C₅Ge₃Si₄Sn₄ (P3m1), biaxially strained by -2.4% in the (0001) plane by rev-vdW-DF2 (remark: doubtful) -> strain energy 15.21 meV/atom
Ca₂O₈P₂Sr (R-3m), +3.6% axial strain along [0001] at fixed cross-section by PBEsol+D3(BJ) -> strain energy 10.53 meV/atom, stress along the uniaxial loading direction (positive for tension) 7.692 GPa
Ge₃Zr₅ (P6₃/mcm), under uniaxial strain of +1% in the [0001] direction by GGA-PBE (remark: doubtful) -> strain energy 1.304 meV/atom
CNNbW (P3m1), biaxially strained by +0.75% in the (0001) plane by MACE-MPA-0 (machine-learned potential) -> strain energy 1.827 meV/atom, direction-averaged in-plane stress σip (positive for tension) 3.584 GPa
CN₅V₅Zr (P3m1), biaxially strained by +2% in the (0001) plane by GFN1-xTB (tight binding) (remark: doubtful: it relaxed to a cell whose proportions differ from the given one's by over 8%) -> strain energy -121.1 meV/atom, direction-averaged in-plane stress σip (positive for tension) -6.835 GPa
FeMn₂Ni₉ (Cmmm), under biaxial strain of +2% in the (001) plane, other dimensions fixed by MEAM (force field) -> strain energy 10.35 meV/atom, direction-averaged in-plane stress σip (positive for tension) 6.998 GPa
AsGaInP (I2₁2₁2₁), under uniaxial strain of -1% in the [010] direction by GGA-PBE -> strain energy 0.472 meV/atom, stress along the uniaxial loading direction (positive for tension) -0.603 GPa
InN (F-43m), -2.4% biaxial strain in the (001) plane by GGA-PBEsol -> strain energy 8.235 meV/atom, direction-averaged in-plane stress σip (positive for tension) -3.502 GPa
MoO₃, sheet, -2% in-plane biaxial strain by PET-OMat-S (machine-learned potential) -> strain energy 7.159 meV/atom, mean in-plane 2D stress (positive = tensile) -3.379 N/m
Ga5AlP6 (Cm), -3% uniaxial strain along [010], other dimensions held by GFN1-xTB (tight binding) -> strain energy 8.495 meV/atom, stress along the uniaxial loading direction (positive for tension) -4.200 GPa
Ca₃GeS (Imma), under uniaxial strain of -1.5% in the [010] direction by PET-OMat-S+D3(BJ) (machine-learned potential) -> strain energy 1.107 meV/atom, stress along the uniaxial loading direction (positive for tension) -0.880 GPa
S₂W (P6₃/mmc), biaxially strained by +3.6% in the (0001) plane by PET-OMat-S+D3(BJ) (machine-learned potential) -> strain energy 36.90 meV/atom, direction-averaged in-plane stress σip (positive for tension) 8.942 GPa
Cd₂SeTe (P-4m2), under biaxial strain of -2.4% in the (001) plane, other dimensions fixed by PBE+SOC -> strain energy 11.49 meV/atom, direction-averaged in-plane stress σip (positive for tension) -2.504 GPa
AuAl2Bi2 (C2/c), +1% uniaxial strain along [001], other dimensions held by MACE-MPA-0 (machine-learned potential) -> strain energy 0.536 meV/atom, stress along the uniaxial loading direction (positive for tension) 0.690 GPa
ZrNF (F-43m), -0.5% uniaxial strain along [001] by PET-OMat-S (machine-learned potential) -> strain energy 0.324 meV/atom, stress along the uniaxial loading direction (positive for tension) -1.810 GPa
F₆HfK₂ (C2/c), biaxially strained by -1% in the (001) plane by PET-OMAD-S (machine-learned potential) -> strain energy 0.711 meV/atom, direction-averaged in-plane stress σip (positive for tension) -0.822 GPa